An H atom (of a hydroxyl; nearest O at 0.967 and 2.45 Å; its O has Ga at 1.94 Å (which has 5 O), Zn at 2.05 Å (5 O)) at interstitial H (charge -1; as a hydroxyl; nearest metals Zn at 2.4 Å, Ga at 2.4 Å, Ga at 2.8 Å, Ga at 3.4 Å and Ga at 3.6 Å) in amorphous InGaZnO4 quenched at 270 K/ps was studied in r2SCAN meta-GGA (remark: such values missed their lab check, which had only other elements; a learned potential made the glass; metals trap two of the electrons, and in HSE06 such forms are almost never as stable as charge +1; includes a lasting rearrangement of the glass), where its ²H QCC (C_Q) equals 0.299 MHz and its electric-field-gradient (EFG) asymmetry η equals 0.05.